Calculated properties

formula  space group  case  functional  result
FrAgS  Cmcm  -  PET-MAD-S 1.6+D3(BJ) (machine-learned potential)  lowest ω_opt(Γ) (< 0 if imaginary) -50.26 1/cm
AlB6N4P3  R3m  (0001) plane strained biaxially by +1.5%  MACE-MPA-0 (machine-learned potential)  strain energy per atom 5.682 meV/atom; mean in-plane stress σ∥ (positive = tensile) 6.660 GPa
TaSiTe  P4/nmm  -  HSE06+D3(BJ)  D(E) averaged from about 0.4 eV below to about 0.4 eV above EF 0.366 states/eV per atom
SrMgCu2  R-3m  -  BEEF-vdW  V/N 23.8 A^3/atom
ordered Mg0.2Cd0.4Zn0.4O  R3m  -  r2SCAN  direction-averaged hole mass mh (harmonic mean) 0.612 mₑ
Nb7Au  P4/mmm  at 16 GPa  PBEsol  V/N 16.2 A^3/atom
Sc3As2S  Immm  at 5 GPa  MS-B86bl  D(E) averaged from about 0.2 eV below to about 0.2 eV above EF 0.269 states/eV per atom
Li2CdSnS4  I-42m  -  r2SCAN  static k value 7.8